Computed values

r2SCAN+rVV10 and r2SCAN gives CaSn2P2 in P63/mmc a vibrational frequency with the highest IR intensity of 259 cm^-1, an integrated intensity of the strongest infrared absorption band of 1796 km/mol, a sum of IR intensities of 2170 km/mol and a max. polar LO freq. of 333 cm^-1. r2SCAN+U and HSE06 gives Mg$_{6}$ZnVO$_{8}$ in P4/mmm a vibrational frequency with the highest IR intensity of 367 cm^-1, an integrated intensity of the strongest infrared absorption band of 3210 km/mol, a sum of IR intensities of 9623 km/mol and a max. polar LO freq. of 696 cm^-1. r2SCAN+U and HSE06 predicts that SrMnF$_{4}$ in I4$_{1}$/a has a vibrational frequency with the highest IR intensity of 370 cm^-1, an integrated intensity of the strongest infrared absorption band of 476 km/mol, a sum of IR intensities of 1338 km/mol and a max. polar LO freq. of 476 cm^-1. r2SCAN+rVV10 and PBEsol+U gives NiGa$_{2}$S$_{4}$ in P-3m1 a vibrational frequency with the highest IR intensity of 292 cm^-1, an integrated intensity of the strongest infrared absorption band of 709 km/mol, a sum of IR intensities of 1583 km/mol and a max. polar LO freq. of 431 cm^-1. r2SCAN meta-GGA gives LiP in P2$_{1}$/c a vibrational frequency with the highest IR intensity of 224 cm^-1, an integrated intensity of the strongest infrared absorption band of 172 km/mol, a sum of IR intensities of 815 km/mol and a max. polar LO freq. of 432 cm^-1. r2SCAN meta-GGA predicts that RbSbB$_{2}$O$_{6}$ in Cc has a vibrational frequency with the highest IR intensity of 1349 cm^-1, an integrated intensity of the strongest infrared absorption band of 2246 km/mol, a sum of IR intensities of 8555 km/mol and a max. polar LO freq. of 1491 cm^-1. r2SCAN meta-GGA predicts that TiSiO$_{4}$ in F-43m has a vibrational frequency with the highest IR intensity of 932 cm^-1, an integrated intensity of the strongest infrared absorption band of 7245 km/mol, a sum of IR intensities of 8362 km/mol and a max. polar LO freq. of 1138 cm^-1. r2SCAN meta-GGA predicts that Y$_{2}$Ti$_{2}$SiO$_{9}$ in C2/m has a vibrational frequency with the highest IR intensity of 509 cm^-1, an integrated intensity of the strongest infrared absorption band of 1310 km/mol, a sum of IR intensities of 17661 km/mol and a max. polar LO freq. of 1135 cm^-1. r2SCAN+U and HSE06 gives Mg$_{2}$VO$_{3}$ in Immm a vibrational frequency with the highest IR intensity of 446 cm^-1, an integrated intensity of the strongest infrared absorption band of 986 km/mol, a sum of IR intensities of 3459 km/mol and a max. polar LO freq. of 702 cm^-1. r2SCAN meta-GGA gives Al$_{2}$AsP in I-42d a vibrational frequency with the highest IR intensity of 426 cm^-1, an integrated intensity of the strongest infrared absorption band of 746 km/mol, a sum of IR intensities of 1753 km/mol and a max. polar LO freq. of 468 cm^-1. r2SCAN meta-GGA gives Cs2Li14Pb3O14 in Immm a vibrational frequency with the highest IR intensity of 454 cm^-1, an integrated intensity of the strongest infrared absorption band of 2509 km/mol, a sum of IR intensities of 17606 km/mol and a max. polar LO freq. of 679 cm^-1. r2SCAN meta-GGA gives SrGe(PO$_{4}$)$_{2}$ in C2/c a vibrational frequency with the highest IR intensity of 955 cm^-1, an integrated intensity of the strongest infrared absorption band of 2141 km/mol, a sum of IR intensities of 8762 km/mol and a max. polar LO freq. of 1230 cm^-1. r2SCAN+rVV10 and r2SCAN predicts that Ga$_{2}$Te$_{5}$ in I4/m has a vibrational frequency with the highest IR intensity of 101 cm^-1, an integrated intensity of the strongest infrared absorption band of 837 km/mol, a sum of IR intensities of 1794 km/mol and a max. polar LO freq. of 217 cm^-1. r2SCAN and HSE06 gives Y$_{2}$IrO$_{6}$ in P4$_{2}$/mnm a vibrational frequency with the highest IR intensity of 543 cm^-1, an integrated intensity of the strongest infrared absorption band of 4409 km/mol, a sum of IR intensities of 12536 km/mol and a max. polar LO freq. of 747 cm^-1. r2SCAN meta-GGA gives MgZnS$_{2}$ in Pna2$_{1}$ a vibrational frequency with the highest IR intensity of 294 cm^-1, an integrated intensity of the strongest infrared absorption band of 277 km/mol, a sum of IR intensities of 1326 km/mol and a max. polar LO freq. of 406 cm^-1. r2SCAN meta-GGA predicts that Na$_{3}$B$_{3}$O$_{4}$(OH)$_{4}$ in Cc has a vibrational frequency with the highest IR intensity of 2892 cm^-1, an integrated intensity of the strongest infrared absorption band of 1948 km/mol, a sum of IR intensities of 15467 km/mol and a max. polar LO freq. of 3456 cm^-1.